Simulation summary

PBE+D3(BJ) gives HfZrV2Te8 (space group #10) a mean bond length at the V site for 6-fold coordination of 2.709 Å. PBE gives V$_2$TaNbO$_8$ (space group Pm) a mean bond length at the V site for 6-fold coordination of 2.016 Å and a mean bond length at the Ta site for 6-fold coordination of 2.011 Å. LDA gives V$_3$NbO$_8$ (space group C222) a mean bond length at the V site for 6-fold coordination of 1.919 Å.